| Compound | Symmetry | Theory | Wulff-averaged surface energy [J m-2] | Surface area fraction of the dominant form on the equilibrium crystal shape [%] | Degree of flatness of the equilibrium particle shape | Crystal elongation from the Wulff construction | Energy of formation for a particle 5 nanometres in size [eV atom⁻¹] |
|---|---|---|---|---|---|---|---|
| Ca3La2Ni6 | R-3m, #166 | r2SCAN+rVV10 | 0.82 | 44 | 2.44 | 1 | 0.018 |